| Crystal | Symmetry | Case | Method | ΔEf [eV atom⁻¹] |
|---|---|---|---|---|
| monoclinic Sr3La4O9 | Cc, monoclinic | - | HSE06 | -3.18 |
| cubic CaAg2In | Fm-3m, cubic | - | r2SCAN | -0.32 |
| BiOS | I4/mmm | - | r²SCAN+rVV10 | -0.92 |
| tetragonal Fe4RhSi | P4/mmm, tetragonal | - | r2SCAN | -0.19 |
| rhombohedral Sn2Te3 | R-3m, rhombohedral | - | HSE06 | -0.20 |
| YAlCO | R-3m | - | HSE06 | -1.75 |
| orthorhombic SrNiRh | Imma, orthorhombic | - | r2SCAN | -0.14 |
| Ba4LaO5 | I4 | - | r²SCAN+rVV10 | -2.91 |
| tetragonal Ni2Se | P4/nmm, tetragonal | - | r2SCAN | -0.01 |
| trigonal K3BiAs6Se12 | P-3, trigonal | - | r²SCAN+rVV10 | -0.50 |
| hexagonal BaY6Mg2O12 | P-6, hexagonal | - | r2SCAN | -3.42 |
| tetragonal HoMn2Al2C | P4/mmm, tetragonal | - | r2SCAN | -0.29 |
| Y2Sc2O | P4/mmm | - | r2SCAN | -1.21 |
| Y2FeC2 | C2/m | no spin | r2SCAN | -0.27 |
| hexagonal ZrReGe | P-62m, hexagonal | - | r2SCAN | -0.62 |
| monoclinic V2O4F | Cc, monoclinic | - | r²SCAN+U | -2.44 |
| tetragonal Ti2CN | P4/mmm, tetragonal | - | r2SCAN | -1.50 |
| pseudocubic Si3P4 | P-43m | - | r²SCANh | -0.14 |
| orthorhombic C4H7AsO2S2 | Fdd2, orthorhombic | - | r²SCAN+rVV10 | -0.33 |
| monoclinic Cu6Zn3Sn3Se4S8 | Cm, monoclinic | - | r2SCAN | -0.53 |
| CaC2O2N2 | Cc | - | r²SCAN+rVV10 | -1.40 |
| rhombohedral YNbNi2Sn2 | R3m, rhombohedral | - | r2SCAN | -0.56 |
| rhombohedral Zn4Se3S | R3m, rhombohedral | - | HSE06 | -0.89 |
| rhombohedral Ge2Te3 | R-3m, rhombohedral | - | rev-vdW-DF2 | -0.03 |